{"compound": "BeSrPF", "space_group": "No. 129", "method": "hybrid DFT (HSE06)", "remark": "or more", "HSE06-calculated hole mass mh along the highest-mass direction [m₀]": 50}
{"compound": "Ti3CN2", "space_group": "No. 71", "system": "neutral V_N, at the N-rich extreme", "method": "DFT (r2SCAN)", "defect formation enthalpy ΔHf [eV]": 2.9}